First-principles data

When the reaction O-H* + HfCp(NMe2)3 → O-Hf(C5H5)(NMe2)2* + HNMe2 (HfCp(NMe2)3 = (cyclopentadienyl)tris(dimethylamido)hafnium) at a full inhibitor layer of trimethoxy(propyl)silane (bound by Si(nPr)(OMe)3 + H* → SiC5H13O2* + CH4O; 2.5 per nm²), less one molecule per cell, on OH-terminated amorphous HfO2 (6.7 OH nm⁻²) (cell footprint 1.19 nm², gas pressure set to 10 Pa) is calculated with transition-state theory on ωB97M-V//r2SCAN+rVV10 (remark: not checked against measurements; one patch of a glass that a learned potential made; with estimated vibrations), the base-10 logarithm of the per-site net rate in s⁻¹ at 150 °C, assuming no competing reactions is -10.3, the base-10 logarithm of the per-site net rate in s⁻¹ at 250 °C, assuming no competing reactions is -9.3 and the base-10 logarithm of the per-site net rate in s⁻¹ at 350 °C, assuming no competing reactions is -8.7.

We ran transition-state theory on rev-vdW-DF2//r2SCAN+rVV10 on the reaction Ru(dmpd)2 → C14H21Ru* + H* (by C-H scission; Ru(dmpd)2 = bis(2,4-dimethylpentadienyl)ruthenium) on bare C54-TiSi2(001) (1.57 nm² cell, gas at 10 Pa) (remark: this method missed its lab check on sticking probabilities; a higher saddle may lie on the way; assumes that the H is carried off; crowded by its periodic images; includes a rearrangement of the surface; other bonds change too; the adsorbed molecule has a nearly broken bond; the slab has a lower form) and found that its base-10 logarithm of the per-site net rate in s⁻¹ at 150 °C, assuming no competing reactions is -0.1, its base-10 logarithm of the per-site net rate in s⁻¹ at 250 °C, assuming no competing reactions is 2.1, its base-10 logarithm of the per-site net rate in s⁻¹ at 350 °C, assuming no competing reactions is 3.5 and its base-10 logarithm of the per-site net rate in s⁻¹ at 450 °C, assuming no competing reactions is 4.0.

When the reaction AlMe2(OiPr) → AlMe(OiPr)* + Me* (AlMe2(OiPr) = isopropoxodimethylaluminium) at a full inhibitor layer of butanethiol (bound by BuSH → C4H9S* + ½ H2; 6.1 per nm²) on bare copper(111) (cell footprint 1.48 nm², gas pressure set to 10 Pa) is calculated with transition-state theory on r2SCAN+rVV10 (remark: not checked against measurements; from a constrained structure, not a true saddle; the final products' energy is unknown; the inhibitors move aside, over an unknown barrier; with estimated vibrations), the base-10 logarithm of the per-site net rate in s⁻¹ at 150 °C, assuming no competing reactions is -53.0, the base-10 logarithm of the per-site net rate in s⁻¹ at 250 °C, assuming no competing reactions is -43.2 and the base-10 logarithm of the per-site net rate in s⁻¹ at 350 °C, assuming no competing reactions is -36.5.

We ran transition-state theory on optB88-vdW//r2SCAN+rVV10 on the reaction N-H* + MoO2Cl2 → N-MoO2Cl* + HCl at a full inhibitor layer of acetylacetone (enol) (bound by Hacac + NH2* → C5H7O2* + NH3; 3.4 per nm²), less one molecule per cell, on non-crystalline Si3N4 with 4.3 surface NH2 and 4.3 surface NH per square nanometer (cell footprint 1.16 nm², gas pressure set to 10 Pa) (remark: not checked against measurements; its edge-sharing tetrahedra may be unusually reactive; one patch of a glass that a learned potential made; the slab has a lower form; with estimated vibrations) and found that its base-10 logarithm of the per-site net rate in s⁻¹ at 250 °C, assuming no competing reactions is -2.3, its base-10 logarithm of the per-site net rate in s⁻¹ at 400 °C, assuming no competing reactions is -2.1 and its base-10 logarithm of the per-site net rate in s⁻¹ at 550 °C, assuming no competing reactions is -1.9.

When the reaction O-H* + ZnEt2 → O-ZnEt* + C2H6 (ZnEt2 = diethylzinc) on amorphous Al2O3 with 7.2 OH per nm² (1.11 nm² cell, gas at 10 Pa) is calculated with transition-state theory on ωB97M-V//r2SCAN+rVV10 (remark: r2SCAN+rVV10 missed its lab check on sticking probabilities; one patch of a glass that a learned potential made; the slab has a lower form), the base-10 logarithm of the per-site net rate in s⁻¹ at 150 °C, assuming no competing reactions is 4.3, the base-10 logarithm of the per-site net rate in s⁻¹ at 250 °C, assuming no competing reactions is 4.1, the base-10 logarithm of the per-site net rate in s⁻¹ at 350 °C, assuming no competing reactions is 3.5 and the base-10 logarithm of the per-site net rate in s⁻¹ at 450 °C, assuming no competing reactions is 2.9.

We ran transition-state theory on r2SCAN+rVV10 on the reaction Zr(NMe2)4 → C8H23N4Zr* + H* (by C-H scission; Zr(NMe2)4 = tetrakis(dimethylamido)zirconium) at a full inhibitor layer of aniline (bound by aniline → C6H6N* + ½ H2; 2.0 per nm²) on bare tungsten(110) (cell footprint 1.48 nm², gas pressure set to 10 Pa) (remark: not checked against measurements; assumes that the H is carried off; its electronic state is in doubt; with estimated vibrations) and found that its base-10 logarithm of the per-site net rate in s⁻¹ at 150 °C, assuming no competing reactions is 0.3, its base-10 logarithm of the per-site net rate in s⁻¹ at 250 °C, assuming no competing reactions is -1.1 and its base-10 logarithm of the per-site net rate in s⁻¹ at 350 °C, assuming no competing reactions is -2.1.

We ran transition-state theory on optB88-vdW//r2SCAN+rVV10 on the reaction Hf(NO3)4 → HfN4O12* (with its ring open) at a full inhibitor layer of butanethiol (bound by BuSH → C4H9S* + ½ H2; 5.7 per nm²), less one molecule per cell, on bare ruthenium(0001) (cell footprint 1.57 nm², gas pressure set to 10 Pa) (remark: not checked against measurements; from a constrained structure, not a true saddle; the adsorbed precursor is ionized, so this holds only at about one per cell; the inhibitors move aside, over an unknown barrier; the top may be a constrained point on the way into the layer; with estimated vibrations) and found that its base-10 logarithm of the per-site net rate in s⁻¹ at 150 °C, assuming no competing reactions is 4.1, its base-10 logarithm of the per-site net rate in s⁻¹ at 250 °C, assuming no competing reactions is 4.0 and its base-10 logarithm of the per-site net rate in s⁻¹ at 350 °C, assuming no competing reactions is 3.6.

When the reaction [C11H19O2]* + Mo(CO)6 → [C11H19O2]Mo(CO)5* + CO at a full inhibitor layer of 2,2,6,6-tetramethyl-3,5-heptanedione (enol) (bound by Hthd + OH* → C11H19O2* + H2O; 1.4 per nm²), less one molecule per cell, on amorphous SiO2 with 4.1 OH per nm² (1.45 nm² cell, gas at 10 Pa) is calculated with transition-state theory on optB88-vdW//r2SCAN+rVV10 (remark: not checked against measurements; from a constrained structure, not a true saddle; one patch of a glass that a learned potential made; other bonds change too; the slab has a lower form; with estimated vibrations), the base-10 logarithm of the per-site net rate in s⁻¹ at 150 °C, assuming no competing reactions is -21.9, the base-10 logarithm of the per-site net rate in s⁻¹ at 250 °C, assuming no competing reactions is -17.8 and the base-10 logarithm of the per-site net rate in s⁻¹ at 350 °C, assuming no competing reactions is -15.0.

When the reaction MoF6 → MoF5* + F* at a full inhibitor layer of 3-hexyne (bound by hexyne → C6H9* + ½ H2; 2.8 per nm²) on bare TiN(100) (1.78 nm² cell, gas at 10 Pa) is calculated with transition-state theory on r2SCAN+rVV10 (remark: not checked against measurements; its electronic state is in doubt; no saddle was found; the product can fall back, so it assumes a further step that takes 1 s; the products lie above the transition state; with estimated vibrations), the base-10 logarithm of the per-site net rate in s⁻¹ at 250 °C, assuming no competing reactions is -2.9, the base-10 logarithm of the per-site net rate in s⁻¹ at 400 °C, assuming no competing reactions is -2.3 and the base-10 logarithm of the per-site net rate in s⁻¹ at 550 °C, assuming no competing reactions is -1.9.

When the reaction [C2H3O2]* + TiCl4 → Cl* + [C2H3O2]TiCl3* at a full inhibitor layer of acetic acid (bound by AcOH + OH* → C2H3O2* + H2O; 4.1 per nm²), less one molecule per cell, on OH-terminated amorphous TiO2 (4.1 OH nm⁻²) (cell footprint 1.46 nm², gas pressure set to 10 Pa) is calculated with transition-state theory on HSE06-D3(BJ)//r2SCAN+rVV10 (remark: not checked against measurements; one patch of a glass that a learned potential made; the product can fall back, so it assumes a further step that takes 1 s; with estimated vibrations), the base-10 logarithm of the per-site net rate in s⁻¹ at 150 °C, assuming no competing reactions is -4.0, the base-10 logarithm of the per-site net rate in s⁻¹ at 250 °C, assuming no competing reactions is -5.7 and the base-10 logarithm of the per-site net rate in s⁻¹ at 350 °C, assuming no competing reactions is -7.0.

When the reaction pyridine → C5H5N(H)* (in which the surface's O-H bond parts, with what it took from the surface in brackets) on amorphous Ta2O5 with 4.7 OH per nm² (1.27 nm² cell, gas at 10 Pa) is calculated with transition-state theory on r2SCAN+rVV10 (remark: this method missed its lab check on sticking probabilities; from a constrained structure, not a true saddle; one patch of a glass that a learned potential made; the product can fall back, so it assumes a further step that takes 1 s; the product isn't quite the equation's; the slab has a lower form; with estimated vibrations), the base-10 logarithm of the per-site net rate in s⁻¹ at 150 °C, assuming no competing reactions is -3.3, the base-10 logarithm of the per-site net rate in s⁻¹ at 250 °C, assuming no competing reactions is -3.1, the base-10 logarithm of the per-site net rate in s⁻¹ at 350 °C, assuming no competing reactions is -4.5 and the base-10 logarithm of the per-site net rate in s⁻¹ at 450 °C, assuming no competing reactions is -5.7.

We ran transition-state theory on optB88-vdW//r2SCAN+rVV10 on the reaction Mo(PhEt)2 → C16H19Mo* + H* (by C-H scission; Mo(PhEt)2 = bis(ethylbenzene)molybdenum) on bare molybdenum(110) (cell footprint 1.12 nm², gas pressure set to 10 Pa) (remark: r2SCAN+rVV10 missed its lab check on sticking probabilities; a lower path may exist; a structure isn't fully relaxed; crowded by its periodic images; the adsorbed molecule has a nearly broken bond) and found that its base-10 logarithm of the per-site net rate in s⁻¹ at 150 °C, assuming no competing reactions is 4.2, its base-10 logarithm of the per-site net rate in s⁻¹ at 250 °C, assuming no competing reactions is 4.1, its base-10 logarithm of the per-site net rate in s⁻¹ at 350 °C, assuming no competing reactions is 4.1 and its base-10 logarithm of the per-site net rate in s⁻¹ at 450 °C, assuming no competing reactions is 4.0.

When the reaction Mo(cht)(CO)3 → C10H7MoO3* + H* (by C-H scission; Mo(cht)(CO)3 = tricarbonyl(cycloheptatriene)molybdenum) on bare platinum(111) (cell footprint 1.07 nm², gas pressure set to 10 Pa) is calculated with transition-state theory on rev-vdW-DF2//r2SCAN+rVV10 (remark: this method missed its lab check on sticking probabilities; a lower, reacted state exists; assumes that the H is carried off; crowded by its periodic images; its electronic state is in doubt; the adsorbed molecule has a nearly broken bond), the base-10 logarithm of the per-site net rate in s⁻¹ at 150 °C, assuming no competing reactions is 1.5, the base-10 logarithm of the per-site net rate in s⁻¹ at 250 °C, assuming no competing reactions is 3.7, the base-10 logarithm of the per-site net rate in s⁻¹ at 350 °C, assuming no competing reactions is 4.1 and the base-10 logarithm of the per-site net rate in s⁻¹ at 450 °C, assuming no competing reactions is 4.1.